Q: What does r2SCAN+rVV10 give for CuZr2Sb3 (space group P-4m2, No. 115) (wavelength: 830, thickness: 10)?
A: The CIE b* is 0.0, the C* (CIE L*C*h) is 2, the solar absorptance αs (flat surface) is 49 %, the light transmittance τv of a layer of thickness 10 nm under daylight illumination is 31 %, the bandwidth of hyperbolic dispersion is 0.05 eV and the ΔR between polarizations at 830 nm is 6 points.

Task: estimate the DFT (r2SCAN) result for NiFe3Dy2 (space group R-3m, No. 166) (wavelength: 633, thickness: 10).
Answer: CIE b* 4, C* (CIE L*C*h) 5, solar absorptance αs (flat surface) 40 %, light transmittance τv of a layer of thickness 10 nm under daylight illumination 24 %, bandwidth of hyperbolic dispersion 0.00 eV and ΔR between polarizations at 633 nm 7 points

Q: What does DFT (PBEsol) give for ZnScY (space group P4/nmm, No. 129) (wavelength: 633, thickness: 10)?
A: The CIE b* is 1, the C* (CIE L*C*h) is 5, the solar absorptance αs (flat surface) is 41 %, the light transmittance τv of a layer of thickness 10 nm under daylight illumination is 31 %, the bandwidth of hyperbolic dispersion is 0.00 eV and the ΔR between polarizations at 633 nm is 3 points.

Q: What does DFT (PBEsol) give for Bi2Mg2La (space group P-3m1, No. 164) (wavelength: 633, thickness: 10)?
A: The CIE b* is 1, the C* (CIE L*C*h) is 2, the solar absorptance αs (flat surface) is 55 %, the light transmittance τv of a layer of thickness 10 nm under daylight illumination is 26 %, the bandwidth of hyperbolic dispersion is 0.30 eV and the ΔR between polarizations at 633 nm is 5 points.

Q: What does DFT (PBEsol) give for RhNb5 (space group Cmmm, No. 65) (wavelength: 633, thickness: 10)?
A: The CIE b* is 7, the C* (CIE L*C*h) is 7, the solar absorptance αs (flat surface) is 29 %, the light transmittance τv of a layer of thickness 10 nm under daylight illumination is 16 %, the bandwidth of hyperbolic dispersion is 0.00 eV and the ΔR between polarizations at 633 nm is 6 points.

Q: What does DFT (r2SCAN) give for InZr (space group P4/mmm, No. 123) (wavelength: 930, thickness: 10)?
A: The CIE b* is 0.0, the C* (CIE L*C*h) is 4, the solar absorptance αs (flat surface) is 48 %, the light transmittance τv of a layer of thickness 10 nm under daylight illumination is 30 %, the bandwidth of hyperbolic dispersion is 0.00 eV and the ΔR between polarizations at 930 nm is 7 points.

Task: estimate the DFT (PBEsol) result for V4W3Al (space group Pmmm) (wavelength: 633, thickness: 10).
Answer: CIE b* 4, C* (CIE L*C*h) 4, solar absorptance αs (flat surface) 35 %, light transmittance τv of a layer of thickness 10 nm under daylight illumination 17 %, bandwidth of hyperbolic dispersion 0.00 eV and ΔR between polarizations at 633 nm 3 points

Task: estimate the DFT (PBEsol) result for SnInNi3Se2 (space group R-3m, No. 166) (wavelength: 633, thickness: 10).
Answer: CIE b* 3, C* (CIE L*C*h) 4, solar absorptance αs (flat surface) 47 %, light transmittance τv of a layer of thickness 10 nm under daylight illumination 25 %, bandwidth of hyperbolic dispersion 0.00 eV and ΔR between polarizations at 633 nm 3 points

Q: What does DFT (PBEsol) give for Co2Sc3Ge3 (space group Cmcm, No. 63) (wavelength: 633, thickness: 10)?
A: The CIE b* is 1, the C* (CIE L*C*h) is 4, the solar absorptance αs (flat surface) is 48 %, the light transmittance τv of a layer of thickness 10 nm under daylight illumination is 29 %, the bandwidth of hyperbolic dispersion is 0.00 eV and the ΔR between polarizations at 633 nm is 7 points.

Task: estimate the r2SCAN+rVV10 result for InSb2Te4 (space group R-3m, No. 166) (wavelength: 350, thickness: 10).
Answer: CIE b* -7, C* (CIE L*C*h) 7, solar absorptance αs (flat surface) 38 %, light transmittance τv of a layer of thickness 10 nm under daylight illumination 11 %, bandwidth of hyperbolic dispersion 0.00 eV and ΔR between polarizations at 350 nm 3 points